[r2SCAN] Ba4Si4O11 (P21): density = 4.40 g/cm³, energy above competing phases = 56 meV/atom, cohesive energy = 6.16 eV/atom
[r2SCAN] V4Au5N3 (P-6m2): largest atomic moment = 1.01 μB, magnetisation = 0.00 T, size of the spin polarisation at Fermi level = 0.00 %, lead of parallel spins over the best other order = -55 meV per magnetic atom
[r2SCAN] Sr₈TiSb (P4/nmm): calculated band gap = 0.0 eV
[r2SCAN] ScMg₇N₂ (P-3m1): density = 2.23 g/cm³, energy above competing phases = 45 meV/atom, cohesive energy = 3.18 eV/atom, states at Fermi level = 0.19 per eV per atom
[r2SCAN+rVV10] Nb₄C₃S₂ (P-3m1): bulk modulus = 114 GPa
[r2SCAN] pyrite-type SnO₂ (Pa-3): energy of formation = -1.8 eV/atom; vs expt.: SnO2 (tetragonal, P42/mnm): formation enthalpy -580.7 kJ/mol (298 K)
[r2SCAN] Na₃BO₃(0001) surface (P6₃/m): surface energy = 0.4 J/m2
[r2SCAN] MgPb2Bi2 (P-3m1): calculated band gap = 0.0 eV
[r2SCAN] TiNb₂C₃ (P-3m1): density = 6.85 g/cm³, energy above competing phases = 10 meV/atom, cohesive energy = 7.50 eV/atom, states at Fermi level = 0.31 per eV per atom
[r2SCAN] Ti5C4H (I4/m): density = 4.71 g/cm³, energy above competing phases = 30 meV/atom, cohesive energy = 6.55 eV/atom, states at Fermi level = 0.42 per eV per atom
[r2SCAN] K2Ge2TaNbO10 (Pna21): volume = 16 Å³/atom
[vdW-DF-cx] TiNb₂S₉ (P2₁/m): calculated band gap = 0.0 eV